Calculated properties

## Ti<sub>2</sub>V<sub>2</sub>O<sub>7</sub> [P-1], (010) surface, 5.0 Å thick layer
hybrid DFT (HSE06) results
maximum local spin moment: 1.560 Bohr magnetons

## Ga<sub>3</sub>RhCa<sub>3</sub>Ge<sub>2</sub> [P-62m], neutral vacancy on the gallium sublattice (VGa), 27-atom cell, μ<sub>i</sub> = μ<sub>i</sub>(pure element)
DFT-PBEsol results
ΔE<sub>f</sub>: 1.87 eV